Simulation summary

[r2SCAN on r2SCAN+rVV10 geometries] Mo(110), with half a layer of O in threefold hollows (2×1), surface Mo atom (bonded to O, H and 10 Mo; 1.2 Å below the adsorbate-free surface's top heavy atom; one of 2 alike) beside adsorbed atomic H, coverage 0.89 per nm²: net Bader charge of the molybdenum atom in the ground state = 0.47 e, Q_Bader of Mo (final state, incl. core-hole charge) = 0.02 e